Calculated properties

## Ga<sub>2</sub>S<sub>3</sub> (gallium(III) sulfide) [No. 166]
DD-r2SCANH with spin-orbit coupling results
lowest direct band-to-band transition energy minus band gap in DD-r2SCANH: 0.44 eV

## LaDy<sub>5</sub>Al<sub>6</sub>O<sub>18</sub> [No. 26]
r²SCAN results
heat of formation: -3.7 eV atom⁻¹

## RbBaZrNbO6 [F-43m]
r²SCAN results
electronic contribution to the dielectric constant from r2SCAN: 4.93

## Ca4ZnO5 [I4]
r2SCANh results
computed band-gap energy: 4.8 eV

## Ti<sub>2</sub>BN [No. 51]
r²SCAN results
heat of formation: -1.4 eV atom⁻¹

## h-MgO [P63/mmc]
HSE06 with spin-orbit coupling where it matters, at 300 K results
electron density-of-states effective mass (HSE06): 0.38 m_e

## ordered BeSn<sub>0.5</sub>Si<sub>0.5</sub>As<sub>2</sub> [No. 7]
r²SCAN results
volume per atom: 21 Å³/atom

## KCuSnSe<sub>3</sub> [No. 15]
r2SCAN+rVV10 results
crystal density: 4.62 g/cm3
formation energy with respect to competing phases: -3 meV atom⁻¹
cohesive energy of the solid: 3.46 eV atom⁻¹

## BaSn(BO<sub>3</sub>)<sub>2</sub> [No. 148], (0001) surface plane
r²SCAN results
specific surface energy: 0.9 J/m2

## CaSmAlTiO<sub>6</sub> [No. 7]
r²SCAN results
remark: 4f moments left out
net spin moment: 0.0 μ_B/atom

## LiMgZrTaN4 [C2]
r²SCAN results
hydrogenic donor ionization energy E<sub>D</sub>: 5.5 meV
hydrogenic donor radius: 29.2 angstrom
ε<sub>static</sub> (point-charge screening): 43.3

## Li2Mg30Zn8O39 [P-4m2]
r²SCAN results
crystal density: 4.19 g/cm3
cohesive energy of the solid: 4.87 eV atom⁻¹

## RbDySe<sub>2</sub> [No. 166]
the study of doping limits (r2SCAN+rVV10, against HSE06's band edges) results
lowest Fermi level attainable by p-type doping, referenced to the VBM: -0.45 eV
n-type doping limit below the CBM: -0.94 eV

## ordered Ba<sub>3.5</sub>Sr<sub>0.5</sub>Pb<sub>3</sub>TiO<sub>12</sub> [No. 146]
HSE results
net spin moment: 0.0 μ_B/atom

## Mo<sub>2</sub>RuB<sub>2</sub> [No. 127], (201) surface plane
r²SCAN results
specific surface energy: 2.6 J/m2

## NaLi<sub>4</sub>CuAs<sub>2</sub> [No. 166]
r²SCAN results
crystal density: 3.05 g/cm3
cohesive energy of the solid: 2.75 eV atom⁻¹

## Ba<sub>2</sub>Sr<sub>3</sub>NiCu<sub>4</sub> [No. 63]
r²SCAN results
B<sub>0</sub>: 24 GPa

## Sr<sub>2</sub>ZnHfO<sub>5</sub> [No. 46]
r²SCAN results
heat of formation: -3.0 eV atom⁻¹

## Bi<sub>2</sub>Se<sub>2</sub>S [No. 62]
DD-r2SCANH with spin-orbit coupling results
computed band-gap energy: 1.1 eV

## Gd<sub>3</sub>InO<sub>6</sub> [No. 148]
r²SCAN results
heat of formation: -3.3 eV atom⁻¹

## K<sub>8</sub>Hg<sub>2</sub>In<sub>5</sub>VTe<sub>16</sub> [No. 111], Cu interstitial defect
r2SCAN+rVV10 results
E<sub>bind</sub> (single Cu interstitial): 0.07 eV
volume occupied by a single inserted Cu atom: 8.8 Å^3
change in total magnetic moment of the cell on adding one Cu atom: 1 μ_B

## Hf<sub>2</sub>Ta<sub>4</sub>C<sub>5</sub> [No. 5], Cu as a dilute alloying solute
r²SCAN results
solution energy of Cu relative to its pure element: 3.37 eV
Cu dissolution enthalpy under solute-saturated conditions: 3.37 eV
V(cell with one Cu solute) − V(pristine cell): -2.4 Å^3
heat of solution at saturation minus that from the element: 0.00 eV

## MgZnGaS3Cl [P2/c]
HSE results
heat of formation: -1.2 eV atom⁻¹

## ordered MgSe<sub>0.75</sub>S<sub>0.25</sub> [No. 121]
DD-r2SCANH with spin-orbit coupling results
lowest direct band-to-band transition energy minus band gap in DD-r2SCANH: 0.00 eV